Calculations on the reaction SiH4(g) + H* → SiH3* + H2(g) (exchange with a surface group; the molecule's Si atom gives one of its own H atoms to the leaving group, and takes the surface's) at a surface Si atom on 4H-SiC(11-20):H surface (computational cell spanning 1.07 nm^2) with HSE06-D3(BJ)//r2SCAN+rVV10 (remark: not checked against measurements; the saddle covers only part of the step) yield a barrier height ΔE‡ referenced to the adsorbed reactant state of 2.40 eV, a relative energy of the TS (separated reactants = 0) of 2.14 eV, a reverse energy barrier from the product state before desorption of 2.11 eV and an effective activation barrier E_eff (maximum height of any state above any preceding state, desorption included) of 2.40 eV.

Calculations on the etch step (*NH)2(*O)Si(OH) + HF(g) + H2O(g) → (*NH)2SiF(OH) + *OH + H2O(g) (HF breaking the Si-O back bond, with H2O as the proton's relay) on amorphous Si₂N₂O surface with 1.7 NH₂/nm², 3.4 OH/nm² and 3.4 NH/nm² (attack on the 1.66 Å bond of the Si with pre-reaction bonds to O (1.62, 1.66 Å) and N (1.70, 1.73 Å), in a cell of 1.18 nm²) with HSE06-D3(BJ)//r2SCAN+rVV10 (remark: r2SCAN+rVV10 missed its lab check on barriers; a lower path may exist; its edge-sharing tetrahedra may be unusually reactive; one patch of a glass that a learned potential made; one site of one small amorphous model; the surface is metastable, as it has a lower form) yield a ΔE‡ relative to the adsorbed reactants of 2.48 eV, a relative TS energy (separated reactants = 0) of 0.98 eV and a backward activation energy Ea,b (adsorbed products as reference) of 2.26 eV.

Calculations on the reaction I* + H* → HI(g) (recombinative desorption) at the two atoms of one dimer (Ge-I and Sn-H) on otherwise H-terminated Ge(001)-(2×1) (2.56 nm² simulation cell) with RPBE//r2SCAN+rVV10 (remark: r2SCAN+rVV10 missed its lab check on barriers) yield an activation energy barrier (Ea) of 1.26 eV, an energy barrier of the reverse surface reaction, from adsorbed products of 0.01 eV and a ΔE‡_overall, largest rise from any state to a subsequent one, desorption step included of 1.28 eV.

Calculations on the reaction C2H4(g) → C2H4* (addition to dangling bonds; one C atom bonds to each site) at the two atoms of the upper terrace's last dimer (bare Si and bare Si) on Si(001)-(2×1) with SB steps having rebonded edges and H passivation away from the reaction site (4.73 nm² simulation cell) with HSE06-D3(BJ)//r2SCAN+rVV10 with a ωB97M-V cluster correction (remark: r2SCAN+rVV10 missed its lab check on barriers) yield a forward reaction barrier from the adsorbed state of 0.11 eV, a saddle-point energy relative to the separated reactants of -0.39 eV and a backward reaction barrier of 2.05 eV.

With r2SCAN+rVV10, we obtain for the reaction Si-H + H2S → Si-SH + H2 of one molecule with one Si-H bond in hydrogenated amorphous silicon, with 10% H (modelled as H12Si108) (at one 1.49 Å bond picked as typical, with the attacked Si bonded to 2 H and 2 Si, and the leaving H to 1 Si) (remark: barely checked against measurements; a learned potential made the glass; probably about 0.2 eV too low, to judge by coupled cluster on molecules) an energy barrier relative to the most stable pre-reaction complex at the bond of 1.44 eV.

Calculations on the reaction OH* + H2O2 → OOH* + H2O (surface group's replacement) on hydroxylated rutile SnO₂(110) with 4.7 terminal and 4.7 bridging OH groups per nm² (1.29 nm² simulation cell) with HSE06-D3(BJ)//r2SCAN+rVV10 (remark: not checked against measurements; a lower path may exist; sensitive to the slab's thickness) yield a forward reaction barrier from the adsorbed state of 1.25 eV, a saddle-point energy relative to the separated reactants of 0.64 eV and an energy barrier of the reverse surface reaction, from adsorbed products of 1.13 eV.

With ωB97M-V//r2SCAN+rVV10, we obtain for the reaction Al(CH3)2* → AlCH3* + CH3* (decomposition of an adsorbed fragment; the group's CH3 moves to a surface In atom that is bonded to its site, and its Al atom bonds to a surface P atom that is two bonds from its site) at two bonded surface atoms (In-CH3 and P-Al(CH3)2) on InP (110) surface, otherwise clean (1.47 nm² simulation cell) (remark: r2SCAN+rVV10 missed its lab check on barriers; the surface rearranged as it relaxed) an Ea from the start of the path of 0.73 eV and a backward reaction barrier of 0.28 eV.

With r2SCAN+rVV10, we obtain for the reaction O-H* + InI3 → O-InI2* + HI (first ligand exchange) on hydroxylated bixbyite In2O3(111), with 3.4 bridging OH per nm² (1.78 nm² cell) (remark: this method missed its lab check on barriers; a barrierless path may exist; a lower path may exist; no saddle was found) a forward reaction barrier from the adsorbed state of 2.21 eV.

Calculations on the etch step Br2(g) → Br (on 1 In and 1 Zn) + Br (on 1 O) (Br2 breaking its Br-Br bond) on unpassivated surface of amorphous InGaZnO₄ (lateral cell size: 1.16 nm²) with rev-vdW-DF2//r2SCAN+rVV10 (remark: not checked against measurements; a lower path may exist; one patch of a glass that a learned potential made) yield a ΔE‡ relative to the adsorbed reactants of 0.46 eV and a ΔE‡_rev of 0.07 eV.

With RPBE//r2SCAN+rVV10, we obtain for the etch step (*O)3SiF + HF(g) + H2O(g) → (*O)2SiF2 + *OH + H2O(g) (HF breaking the Si-O back bond, with H2O as the proton's relay; biaxially strained by +2%) on (101)-oriented α-cristobalite SiO₂ with 4.9 single surface silanol groups per square nanometer (lateral cell size: 1.70 nm²) (remark: r2SCAN+rVV10 missed its lab check on barriers; a higher saddle may lie on the way; a lower path may exist) a ΔE‡ relative to the adsorbed reactants of 1.49 eV, a relative TS energy (separated reactants = 0) of 0.73 eV and a backward activation energy Ea,b (adsorbed products as reference) of 0.59 eV.

Calculations on the reaction GeH4(g) + NH2* → NH(GeH3)* + H2(g) (exchange with a surface group; the two bonds swap partners) at a surface In atom on InN (10-10) surface, otherwise clean (adjacent N-H group, surface supercell of 1.61 nm²) with r2SCAN+rVV10 (remark: not checked against measurements; the surface rearranged as it relaxed) yield an energy barrier measured from an intermediate of 1.05 eV, a saddle-point energy relative to the separated reactants of 0.27 eV and a backward barrier from an intermediate of 0.96 eV.

With r2SCAN+rVV10, we obtain for the etch step (*F)(*SbH)GaF2 → the surface without it + GaF3(g) (GaF3 leaving; once the site has reacted with 3 HF) on bare GaSb(110) (1.58 nm² cell) (remark: not checked against measurements; no saddle was found) a forward activation energy of 1.73 eV.

Calculations on the reaction O-H* + ZnEt2 → O-ZnEt* + C2H6 (first ligand exchange) on hydroxylated monoclinic ZrO2(-111), with 4.5 bridging OH per nm² (1.33 nm² cell) with r2SCAN+rVV10 (remark: this method missed its lab check on barriers; a higher saddle may lie on the way; a lower path may exist) yield a barrier height ΔE‡ referenced to the adsorbed reactant state of 1.06 eV, a relative energy of the TS (separated reactants = 0) of -0.48 eV, a reverse energy barrier from the product state before desorption of 1.11 eV and an effective activation barrier E_eff (maximum height of any state above any preceding state, desorption included) of 1.06 eV.

Calculations on the etch step (*N)2SiF2 + HF(g) + HF(g) → (*N)SiF3 + *NH + HF(g) (HF breaking the Si-N back bond, with a second HF as the proton's relay; once the site has reacted with 1 HF; the site also has a dative bond to *NH2) on β-Si₃N₄(0001) terminated with 6.0 NH₂/nm² and 6.0 NH/nm² (in-plane supercell area: 1.50 nm2) with rev-vdW-DF2//r2SCAN+rVV10 (remark: r2SCAN+rVV10 missed its lab check on barriers; a barrierless path may exist; a higher saddle may lie on the way; a lower path may exist; the saddle covers only a later part of the step) yield an intrinsic barrier from the adsorbed state of 1.26 eV and a transition-state energy vs. reactants at infinite separation of -0.36 eV.

Calculations on the etch step *ZnF + *O + HF(g) + H2O(g) → *ZnF-F + *O-H + H2O(g), where F is shared with Zn and Zn (HF splitting its H-F bond over ZnF and O, with H2O as the proton's relay) on wurtzite-structure ZnO(0001) fluorinated with 5.6 bridging F/nm² (initial-state bond distances from one O at the site to Zn: 1.94, 2.01, 2.04 and 2.05 Å, surface cell of 1.08 nm²) with r2SCAN+rVV10 (remark: not checked against measurements; a barrierless path may exist; a higher saddle may lie on the way; the barrier may be largely the molecule's release from another site; the polar slab has an unscreened field; the saddle covers only a later part of the step) yield a ΔE‡ relative to the adsorbed reactants of 1.01 eV, a relative TS energy (separated reactants = 0) of -1.20 eV and a ΔE_overall (maximum of later-state minus earlier-state energy, incl. desorption) of 1.19 eV.

With HSE06-D3(BJ)//r2SCAN+rVV10 with a ωB97M-V cluster correction, we obtain for the etch step (*GeH)(*Si)2Si(OH) + HBr(g) → (*GeH)(*Si)2SiBr + H2O(g) (HBr replacing OH) on Si₀.₅Ge₀.₅(100) fully covered by OH–Si–Ge–H dimers, with the adsorbates on alternating sides of the row (reacting Si initially bonded to O (1.66 Å), Si (2.35 Å), Si (2.36 Å) and Ge (2.47 Å), breaking the 1.66 Å bond, cell area 1.22 nm²) (remark: r2SCAN+rVV10 missed its lab check on barriers; one random arrangement of the alloy) a ΔE‡ relative to the adsorbed reactants of 0.64 eV, a relative TS energy (separated reactants = 0) of 0.24 eV and a backward activation energy Ea,b (adsorbed products as reference) of 0.97 eV.

Calculations on the reaction H* + H* → H2(g) (recombinative desorption) at two top atoms that face each other across a trough (Ga-H and N-H) on GaN (10-10) surface, otherwise clean (1.32 nm² simulation cell) with RPBE//r2SCAN+rVV10 (remark: r2SCAN+rVV10 missed its lab check on barriers) yield an activation energy barrier (Ea) of 1.35 eV, an energy barrier of the reverse surface reaction, from adsorbed products of 0.19 eV and a ΔE‡_overall, largest rise from any state to a subsequent one, desorption step included of 1.35 eV.

Calculations on the etch step (*Ge)GeCl3 + HF(g) + H2O(g) → *GeH + GeCl3F(g) + H2O(g) (HF breaking the last Ge-Ge back bond, with H2O as the proton's relay) on Ge(111), with one H on each top Ge atom (1.25 nm² cell) with RPBE//r2SCAN+rVV10 (remark: r2SCAN+rVV10 missed its lab check on barriers) yield a ΔE‡ relative to the adsorbed reactants of 2.55 eV, a relative TS energy (separated reactants = 0) of 2.27 eV and a backward activation energy Ea,b (adsorbed products as reference) of 2.04 eV.

With RPBE//r2SCAN+rVV10, we obtain for the ligand transfer F* + AlCl(CH3)2 → CH3* + AlFCl(CH3), which hands CH3 to the added Zn atom (originally bonded to 5 F) on ZnF₂(110) plus one ZnF₂ unit (in-plane supercell area: 1.65 nm2) (remark: r2SCAN+rVV10 missed its lab check on barriers; a higher saddle may lie on the way; a surface atom is also pulled from its site) an intrinsic barrier from the adsorbed state of 0.20 eV, a transition-state energy vs. reactants at infinite separation of -0.91 eV and a transition-state energy relative to the adsorbed products of 0.97 eV.

Calculations on the reaction Si-O + H2S → Si-SH + H-O of one molecule with one Si-O bond in amorphous Si₃₆O₇₅H₆ cell representing SiO₂ with one OH per six silicon atoms (for the bond with the lowest-energy transition state found) with rev-vdW-DF2 on r2SCAN+rVV10 geometries (remark: barely checked against measurements; the glass is a bond-switching model; probably about 0.2 eV too low, to judge by coupled cluster on molecules) yield an energy barrier relative to the most stable pre-reaction complex at the bond of 1.22 eV.

With RPBE//r2SCAN+rVV10, we obtain for the ligand transfer F* + SiCl(CH3)3 → Cl* + SiF(CH3)3, which hands Cl to a top Al atom (originally bonded to 4 F and 2 O) on amorphous AlOF (in-plane supercell area: 1.39 nm2) (remark: r2SCAN+rVV10 missed its lab check on barriers; one site of one small amorphous model; the starting site has a lower form) an intrinsic barrier from the adsorbed state of 1.44 eV, a transition-state energy vs. reactants at infinite separation of 1.70 eV and a transition-state energy relative to the adsorbed products of 1.88 eV.

With rev-vdW-DF2//r2SCAN+rVV10, we obtain for the reaction O-H* + TiCl4 → O-TiCl3* + HCl (first ligand exchange) on (10-10)-oriented AlN functionalized with a single OH at every surface Al site and a single H at every surface N site (computational cell spanning 0.93 nm^2) (remark: r2SCAN+rVV10 missed its lab check on barriers; a higher saddle may lie on the way; other bonds change too) a barrier height ΔE‡ referenced to the adsorbed reactant state of 0.83 eV, a relative energy of the TS (separated reactants = 0) of -0.61 eV and a ΔE‡_rev (from an intermediate) of 0.51 eV.

Calculations on the reaction O-H* + SiH4 → O-SiH3* + H2 (first ligand exchange) on hydroxylated monoclinic HfO2(-111), with 2.3 terminal OH and 2.3 bridging OH per nm² (1.31 nm² cell) with r2SCAN+rVV10 (remark: this method missed its lab check on barriers; the saddle may be that of another motion) yield a barrier height ΔE‡ referenced to the adsorbed reactant state of 0.50 eV, a relative energy of the TS (separated reactants = 0) of 0.01 eV, a reverse energy barrier from the product state before desorption of 1.19 eV and an effective activation barrier E_eff (maximum height of any state above any preceding state, desorption included) of 0.50 eV.

Calculations on the ligand transfer F* + TaCl5 → Cl* + TaFCl4, which hands Cl to a top Al atom (originally bonded to 3 O and 3 F) on fluorinated α-Al2O3(0001), with 15.3 F per nm² (1.37 nm² cell) with r2SCAN+rVV10 (remark: this method missed its lab check on barriers; a lower path may exist; a surface atom is also pulled from its site) yield an intrinsic barrier from the adsorbed state of 2.27 eV, a transition-state energy vs. reactants at infinite separation of 1.92 eV and a backward barrier from an intermediate of 0.29 eV.

Calculations on the reaction Sn (adatom) + Si (top layer) → Sn (top layer) + Si (adatom) (an adatom's exchange into the top layer) on clean Si(001)-2×1, strained by −1.5% in its plane (2.29 nm² cell) with rev-vdW-DF2//r2SCAN+rVV10 (remark: not checked against measurements; a bare dimer is flat rather than buckled in some state; a spin crossing wasn't calculated; its electronic state is in doubt) yield an E_act, greatest rise from an energy minimum to a first-order saddle point of 1.23 eV.

Calculations on the etch step *Ta + *OH + HI(g) → *Ta-I + H2O(g) (HI turning OH into H2O) on OH-functionalized amorphous Ta₂O₅ at 4.7 OH/nm² (initial-state d(Ta–O) = 1.86, 1.90, 1.93, 1.97, 2.16, 2.17 Å, 1.27 nm² surface cell) with RPBE//r2SCAN+rVV10 (remark: not checked against measurements; a higher saddle may lie on the way; one patch of a glass that a learned potential made; the saddle covers only a later part of the step; the surface is metastable, as it has a lower form) yield a reaction barrier relative to the initial structure of the pathway of 0.36 eV and a relative TS energy (separated reactants = 0) of 0.09 eV.

Calculations on the reaction C2H5* + H* → C2H6(g) (recombinative desorption) at two bonded surface atoms (In-C2H5 and As-H) on InAs (110) surface, otherwise clean (1.57 nm² simulation cell) with RPBE//r2SCAN+rVV10 (remark: r2SCAN+rVV10 missed its lab check on barriers) yield an activation energy barrier (Ea) of 1.42 eV and an energy barrier of the reverse surface reaction, from adsorbed products of 2.23 eV.

Calculations on the ligand transfer F* + SiCl4 → Cl* + SiFCl3, which hands Cl to a top Sc atom (originally bonded to 6 F) on six-coordinated surface site of ScF₃(100) (in-plane supercell area: 1.62 nm2) with r2SCAN+rVV10 (remark: this method missed its lab check on barriers) yield an intrinsic barrier from the adsorbed state of 0.30 eV, a transition-state energy vs. reactants at infinite separation of -0.37 eV and a transition-state energy relative to the adsorbed products of 0.79 eV.

Calculations on the ligand transfer F* + HI → I* + HF, which hands I to a top Hf atom (originally bonded to 6 F) on amorphous HfF₄ (in-plane supercell area: 1.39 nm2) with RPBE//r2SCAN+rVV10 (remark: r2SCAN+rVV10 missed its lab check on barriers; one site of one small amorphous model) yield an intrinsic barrier from the adsorbed state of 0.70 eV, a transition-state energy vs. reactants at infinite separation of 0.92 eV, a transition-state energy relative to the adsorbed products of 0.10 eV and a max_(i<j) (Ej − Ei) along the reaction path, including desorption of 0.92 eV.